{"formula": "reaction Ir(EtCp)(chd)* → Ir(cyclo[C(CHCH3)CHCHCHCH])(chd)* + H* on Ir(111) precovered with 5.6 CO per nm²", "case": "1.61 nm² cell, chd: 1,3-cyclohexadiene", "xc": "optB88-vdW//rev-vdW-DF2", "remark": "the same calculation in rev-vdW-DF2 missed its lab check on clean surfaces' barriers; any barrier to entering the layer is left out", "TS energy vs. gas-phase reactant [eV]": -0.50}
{"formula": "dissociation of adsorbed MoO2I2 into adsorbed MoOI2 and O on Si-precovered Mo(321) (5.4 Si atoms per nm²)", "case": "slab cell with a surface area of 1.11 nm²", "xc": "rev-vdW-DF2", "remark": "this method missed its lab check on clean surfaces' barriers", "TS energy vs. gas-phase reactant [eV]": -4.15, "ΔΔE_TS (covered − clean, each vs. gas phase) [eV]": 2.72}
{"formula": "the reaction Ru(dmpd)2* → Ru(CH3C(CH)CHC(CH2)CH3)(dmpd)* + H* on Ru(0001) precovered with 7.5 NH per nm²", "case": "1.59 nm² cell, dmpd: 2,4-dimethylpentadienyl", "xc": "RPBE//rev-vdW-DF2", "remark": "the layer has a lower arrangement that the search missed", "TS energy vs. gas-phase reactant [eV]": 3.30}
{"formula": "the reaction CH3CH(CH3)OH* → CH3C(CH3)OH* + H* on Rh(111) precovered with 2.5 Me-amd per nm²", "case": "1.57 nm² cell, Me-amd: N,N'-dimethylacetamidinate", "xc": "RPBE//rev-vdW-DF2", "remark": "any barrier to entering the layer is left out", "TS energy vs. gas-phase reactant [eV]": 2.19}
{"formula": "decomposition of MoOCl4* to MoCl4* + O* over silicon-terminated Mo3Si(110) with preadsorbed chlorine (7.4 atoms/nm²)", "case": "slab cell with a surface area of 1.35 nm²", "xc": "r2SCAN+rVV10//rev-vdW-DF2", "remark": "the same calculation in rev-vdW-DF2 missed its lab check on clean surfaces' barriers; the layer rearranges into a higher form than its reference, and a lower one may exist; any barrier to entering the layer is left out", "TS energy vs. gas-phase reactant [eV]": -0.10}
{"formula": "reaction Ti(N(CH3)2)3(Cp)* → Ti(CH3NCH2)(N(CH3)2)2(Cp)* + H* on Si-terminated C54-TiSi2(111) precovered with 17.6 Ti per nm²", "case": "slab cell with a surface area of 1.82 nm²", "xc": "rev-vdW-DF2", "remark": "this method missed its lab check on clean surfaces' barriers; the program warned about an electronic state", "TS energy vs. gas-phase reactant [eV]": -3.30}
{"formula": "Si2H6* → 2 SiH3* step on MoSi2(112) (tetragonal, Si-terminated) at an I precoverage of 5.6 atoms per nm²", "case": "slab cell with a surface area of 1.24 nm²", "xc": "r2SCAN+rVV10//rev-vdW-DF2", "remark": "the same calculation in rev-vdW-DF2 missed its lab check on clean surfaces' barriers; the barrier may be far too high, as the path may not begin at the reactant's lowest pose; the surface itself rearranges; the layer rearranges into a higher form than its reference, and a lower one may exist; the search may have missed a lower arrangement of the layer", "TS energy vs. gas-phase reactant [eV]": 1.45, "ΔΔE_TS (covered − clean, each vs. gas phase) [eV]": 1.30}
{"formula": "reaction Co(CO)4* → Co(CO)3* + CO* on Co/Si-terminated CoSi(100) precovered with 3.4 CO per nm²", "case": "slab cell with a surface area of 1.17 nm²", "xc": "optB88-vdW//rev-vdW-DF2", "remark": "the same calculation in rev-vdW-DF2 missed its lab check on clean surfaces' barriers; only an estimate, as no saddle converged; the top lies below the separated reactants or products", "TS energy vs. gas-phase reactant [eV]": -2.70}